Simulation summary

With HSE06, we obtain for the (001) surface of Y3Cu4Si2 (space group C2/m) (7.7 Å film) a work function Φ of 3.47 eV.
Calculations on a (10-10)-oriented film of MgRh2 (about 13 Å thick, with Cd for the outermost Mg) with HSE12s yield a work function Φ of 4.26 eV.
Calculations on the (010) surface of Hf2NiGe2 (space group C2/m) (3.9 Å film) with r2SCAN yield a work function Φ of 4.42 eV.
With vdW-DF3-opt2, we obtain for the (10-11) surface of AlB2-type ScB2 (4.3 Å film) a work function Φ of 3.88 eV. In the lab, ScB2 (P6/mmm) shows a work function of 2.9 eV (298 K).
Calculations on the (010) surface of PtGeTe (space group Pca2_1) (12.6 Å film) with LDA yield a work function Φ of 5.23 eV.
With HSE06, we obtain for a (001) film of Ti4Nb2Mo (about 12 Å thick ({11-20} on the underlying hexagonal axes), with Cr for the outermost Nb) a work function Φ of 4.25 eV.
Calculations on the (100) surface of Pt3Si (space group Pnma) (5.5 Å film) with r2SCAN+rVV10 yield a work function Φ of 5.17 eV.
Calculations on the (110) surface of Ta3Pt4 (space group I4/mmm) (4.7 Å film) with PBEsol yield a work function Φ of 4.71 eV.